Task: estimate the r²SCAN result for Co2CuHf [P4/mmm].
Answer: Hf 5d projected DOS at the Fermi level (states/eV per Hf atom) 0.090, Co 3d projected DOS at the Fermi level (states/eV per Co atom) 0.64 and Cu 3d projected DOS at the Fermi level (states/eV per Cu atom) 0.073

Q: What does r²SCAN+rVV10 give for La4RhIrSe2 [P2/m]?
A: The La 5d projected DOS at the Fermi level (states/eV per La atom) is 0.83, the La 4f projected DOS at the Fermi level (states/eV per La atom) is 0.082, the Rh 4d projected DOS at the Fermi level (states/eV per Rh atom) is 0.092, the Ir 5d projected DOS at the Fermi level (states/eV per Ir atom) is 0.081 and the Se 4p projected DOS at the Fermi level (states/eV per Se atom) is 0.17.

Q: What does r²SCAN give for Al2InY [P4/mmm]?
A: The Y 4d projected DOS at the Fermi level (states/eV per Y atom) is 0.47, the In 5s projected DOS at the Fermi level (states/eV per In atom) is 0.057, the In 5p projected DOS at the Fermi level (states/eV per In atom) is 0.19 and the Al 3p projected DOS at the Fermi level (states/eV per Al atom) is 0.21.

Q: What does r²SCAN give for La2Cr3Si4 [P21/c]?
A: The La 5d projected DOS at the Fermi level (states/eV per La atom) is 0.43, the La 4f projected DOS at the Fermi level (states/eV per La atom) is 0.069, the Cr 3d projected DOS at the Fermi level (states/eV per Cr atom) is 0.43 and the Si 3p projected DOS at the Fermi level (states/eV per Si atom) is 0.21.

Task: estimate the r²SCAN+rVV10 result for SnTe5 [C2/m].
Answer: Sn 5s projected DOS at the Fermi level (states/eV per Sn atom) 0.10, Sn 5p projected DOS at the Fermi level (states/eV per Sn atom) 0.012, Te 5s projected DOS at the Fermi level (states/eV per Te atom) 0.017 and Te 5p projected DOS at the Fermi level (states/eV per Te atom) 0.20

Q: What does r²SCAN give for AgAu14Ge [Amm2]?
A: The Ag 4d projected DOS at the Fermi level (states/eV per Ag atom) is 0.066, the Au 5d projected DOS at the Fermi level (states/eV per Au atom) is 0.11, the Ge 4s projected DOS at the Fermi level (states/eV per Ge atom) is 0.11 and the Ge 4p projected DOS at the Fermi level (states/eV per Ge atom) is 0.73.

Q: What does r²SCAN give for Ga4La2PdZn3 [P-4m2]?
A: The La 5d projected DOS at the Fermi level (states/eV per La atom) is 0.69, the La 4f projected DOS at the Fermi level (states/eV per La atom) is 0.082, the Pd 4d projected DOS at the Fermi level (states/eV per Pd atom) is 0.27, the Zn 3d projected DOS at the Fermi level (states/eV per Zn atom) is 0.015, the Ga 4s projected DOS at the Fermi level (states/eV per Ga atom) is 0.045 and the Ga 4p projected DOS at the Fermi level (states/eV per Ga atom) is 0.36.

Task: estimate the r²SCAN result for LaCm4N5 [I4].
Answer: La 5d projected DOS at the Fermi level (states/eV per La atom) 0.014, La 4f projected DOS at the Fermi level (states/eV per La atom) 0.010, N_6d(E_F) of curium in states/(eV·Cm atom) 0.011, N_5f(E_F) of curium in states/(eV·Cm atom) 0.017 and N 2p projected DOS at the Fermi level (states/eV per N atom) 0.034

Q: What does r²SCAN give for LaNiRhGaSb [P4/nmm]?
A: The Sb 5s projected DOS at the Fermi level (states/eV per Sb atom) is 0.017 and the Sb 5p projected DOS at the Fermi level (states/eV per Sb atom) is 0.35.

Q: What does r²SCAN give for PtRh5Ta2 [Pbam]?
A: The Ta 5d projected DOS at the Fermi level (states/eV per Ta atom) is 0.16, the Rh 4d projected DOS at the Fermi level (states/eV per Rh atom) is 0.66 and the Pt 5d projected DOS at the Fermi level (states/eV per Pt atom) is 0.45.

Q: What does r²SCAN give for Sc3MgAu2 [Pmc21]?
A: The Sc 3d projected DOS at the Fermi level (states/eV per Sc atom) is 0.85 and the Au 5d projected DOS at the Fermi level (states/eV per Au atom) is 0.054.

Task: estimate the r²SCAN result for AgCu3Ga4Sr2 [P-4m2].
Answer: Sr 4d projected DOS at the Fermi level (states/eV per Sr atom) 0.54, Cu 3d projected DOS at the Fermi level (states/eV per Cu atom) 0.11, Ag 4d projected DOS at the Fermi level (states/eV per Ag atom) 0.079, Ga 4s projected DOS at the Fermi level (states/eV per Ga atom) 0.048 and Ga 4p projected DOS at the Fermi level (states/eV per Ga atom) 0.63

Task: estimate the r²SCAN result for AgSnSe2 [P4/mmm].
Answer: Ag 4d projected DOS at the Fermi level (states/eV per Ag atom) 0.30, Sn 5s projected DOS at the Fermi level (states/eV per Sn atom) 0.19, Sn 5p projected DOS at the Fermi level (states/eV per Sn atom) 0.20 and Se 4p projected DOS at the Fermi level (states/eV per Se atom) 0.60

Q: What does r²SCAN give for CaPd3Zr2 [P4/mmm]?
A: The Ca 3d projected DOS at the Fermi level (states/eV per Ca atom) is 0.44, the Zr 4d projected DOS at the Fermi level (states/eV per Zr atom) is 1.20 and the Pd 4d projected DOS at the Fermi level (states/eV per Pd atom) is 0.21.

Q: What does r²SCAN give for CuIr5Ti6 [Cmmm]?
A: The Ti 3d projected DOS at the Fermi level (states/eV per Ti atom) is 1.09, the Ir 5d projected DOS at the Fermi level (states/eV per Ir atom) is 0.32 and the Cu 3d projected DOS at the Fermi level (states/eV per Cu atom) is 0.12.

Task: estimate the r²SCAN result for Ag4InMg5 [P4/mmm].
Answer: Ag 4d projected DOS at the Fermi level (states/eV per Ag atom) 0.025, In 5s projected DOS at the Fermi level (states/eV per In atom) 0.13 and In 5p projected DOS at the Fermi level (states/eV per In atom) 0.38

Task: estimate the r²SCAN result for As2BiSc4 [Cmcm].
Answer: Sc 3d projected DOS at the Fermi level (states/eV per Sc atom) 0.91, Bi 6s projected DOS at the Fermi level (states/eV per Bi atom) 0.003, Bi 6p projected DOS at the Fermi level (states/eV per Bi atom) 0.091, As 4s projected DOS at the Fermi level (states/eV per As atom) 0.004 and As 4p projected DOS at the Fermi level (states/eV per As atom) 0.058

Q: What does r²SCAN give for HgCrIrO6 [C2]?
A: The Hg 5d projected DOS at the Fermi level (states/eV per Hg atom) is 0.027, the Cr 3d projected DOS at the Fermi level (states/eV per Cr atom) is 0.47, the Ir 5d projected DOS at the Fermi level (states/eV per Ir atom) is 0.16 and the O 2p projected DOS at the Fermi level (states/eV per O atom) is 0.087.

Q: What does r²SCAN give for CoGa2Y5 [Pbam]?
A: The Y 4d projected DOS at the Fermi level (states/eV per Y atom) is 0.50, the Co 3d projected DOS at the Fermi level (states/eV per Co atom) is 0.19, the Ga 4s projected DOS at the Fermi level (states/eV per Ga atom) is 0.015 and the Ga 4p projected DOS at the Fermi level (states/eV per Ga atom) is 0.42.

Q: What does r²SCAN give for Ca6Ag5Ge [Cmmm]?
A: The Ca 3d projected DOS at the Fermi level (states/eV per Ca atom) is 0.51, the Ag 4d projected DOS at the Fermi level (states/eV per Ag atom) is 0.027, the Ge 4s projected DOS at the Fermi level (states/eV per Ge atom) is 0.025 and the Ge 4p projected DOS at the Fermi level (states/eV per Ge atom) is 0.40.

Q: What does r²SCAN+U give for CuMnO6Ru [C2/c]?
A: The Cu 3d projected DOS at the Fermi level (states/eV per Cu atom) is 0.043, the Mn 3d projected DOS at the Fermi level (states/eV per Mn atom) is 0.037, the Ru 4d projected DOS at the Fermi level (states/eV per Ru atom) is 0.43 and the O 2p projected DOS at the Fermi level (states/eV per O atom) is 0.11.

Task: estimate the r²SCAN result for ZrPt12In3 [P4/mmm].
Answer: Zr 4d projected DOS at the Fermi level (states/eV per Zr atom) 0.20, Pt 5d projected DOS at the Fermi level (states/eV per Pt atom) 0.73, In 5s projected DOS at the Fermi level (states/eV per In atom) 0.10 and In 5p projected DOS at the Fermi level (states/eV per In atom) 0.094

Q: What does r²SCAN give for TaVW4 [P4/mmm]?
A: The Ta 5d projected DOS at the Fermi level (states/eV per Ta atom) is 0.30, the V 3d projected DOS at the Fermi level (states/eV per V atom) is 0.48 and the W 5d projected DOS at the Fermi level (states/eV per W atom) is 0.26.

Task: estimate the r²SCAN result for SbSn4Sr3 [I4/mcm].
Answer: Sr 4d projected DOS at the Fermi level (states/eV per Sr atom) 0.28, Sn 5s projected DOS at the Fermi level (states/eV per Sn atom) 0.057, Sn 5p projected DOS at the Fermi level (states/eV per Sn atom) 0.42, Sb 5s projected DOS at the Fermi level (states/eV per Sb atom) 0.006 and Sb 5p projected DOS at the Fermi level (states/eV per Sb atom) 1.45

Q: What does r²SCAN give for Ge6Ni6Sc [P6/mmm]?
A: The Sc 3d projected DOS at the Fermi level (states/eV per Sc atom) is 0.52, the Ni 3d projected DOS at the Fermi level (states/eV per Ni atom) is 0.37, the Ge 4s projected DOS at the Fermi level (states/eV per Ge atom) is 0.020 and the Ge 4p projected DOS at the Fermi level (states/eV per Ge atom) is 0.16.

Q: What does r²SCAN+rVV10 give for Bi6IrRu [C2/m]?
A: The Ru 4d projected DOS at the Fermi level (states/eV per Ru atom) is 1.36, the Ir 5d projected DOS at the Fermi level (states/eV per Ir atom) is 0.45, the Bi 6s projected DOS at the Fermi level (states/eV per Bi atom) is 0.024 and the Bi 6p projected DOS at the Fermi level (states/eV per Bi atom) is 0.82.

Q: What does r²SCAN give for Be2Ir [Cmcm]?
A: The Ir 5d projected DOS at the Fermi level (states/eV per Ir atom) is 0.23.

Q: What does r²SCAN give for Ni3Ge [I4/mmm]?
A: The Ni 3d projected DOS at the Fermi level (states/eV per Ni atom) is 0.58, the Ge 4s projected DOS at the Fermi level (states/eV per Ge atom) is 0.036 and the Ge 4p projected DOS at the Fermi level (states/eV per Ge atom) is 0.22.

Task: estimate the r²SCAN result for Ir2Pt2Rh [C2/m].
Answer: Rh 4d projected DOS at the Fermi level (states/eV per Rh atom) 1.36, Ir 5d projected DOS at the Fermi level (states/eV per Ir atom) 1.14 and Pt 5d projected DOS at the Fermi level (states/eV per Pt atom) 0.90

Task: estimate the r²SCAN+rVV10 result for AgAu3Bi4Sr2 [P-4m2].
Answer: Sr 4d projected DOS at the Fermi level (states/eV per Sr atom) 0.19, Ag 4d projected DOS at the Fermi level (states/eV per Ag atom) 0.061, Au 5d projected DOS at the Fermi level (states/eV per Au atom) 0.093, Bi 6s projected DOS at the Fermi level (states/eV per Bi atom) 0.026 and Bi 6p projected DOS at the Fermi level (states/eV per Bi atom) 0.42

Task: estimate the r²SCAN result for CrIr2Rh3 [P21/m].
Answer: Cr 3d projected DOS at the Fermi level (states/eV per Cr atom) 0.90, Rh 4d projected DOS at the Fermi level (states/eV per Rh atom) 0.84 and Ir 5d projected DOS at the Fermi level (states/eV per Ir atom) 0.90

Task: estimate the r²SCAN result for Pd4Si [Cmmm].
Answer: Pd 4d projected DOS at the Fermi level (states/eV per Pd atom) 0.27 and Si 3p projected DOS at the Fermi level (states/eV per Si atom) 0.28